First-principles data

| Compound | Symmetry | System | Functional | Remark | Surface energy γ [J m⁻²] |
|---|---|---|---|---|---|
| Mn5Ir | P-62m | (10-10) surface, 15.1 Å film | HSE06 | doubtful: it includes the strain energy of another functional's geometry | 2.9 |
| HfNiSi3 | Cmmm, #65 | (1 0 0) surface plane, 7.7 Å film | r²SCAN+rVV10+SOC | - | 1.7 |